Formula, System, Method, Remark, Initial-state O 1s binding energy relative to the average for oxygen in the defect-free film [eV], "O 1s BE shift (initial state only, same atom, defective minus pristine) [eV]"
"InGaZnO4 (amorphous, low density, 5.24 g/cm³)", "O atom (bonded to 1 Ga and 2 Zn; to 1 In, 1 Ga and 2 Zn without the defect; 2.41 Å from the defect) at interstitial H (charge -1; as a hydroxyl; nearest metals Ga at 2.4 Å, Zn at 2.5 Å, Ga at 3.1 Å, Ga at 3.6 Å and Zn at 3.6 Å)", DFT-r2SCAN, "not checked against measurements; a learned potential made the glass; it may ionize in a larger cell; metals trap two of the electrons, and in HSE06 such forms are almost never as stable as charge +1; includes a lasting rearrangement of the glass; without the cell's charged background, about 0.2 eV higher per unit of positive charge; with the core hole its sign may differ", -1.17, -0.83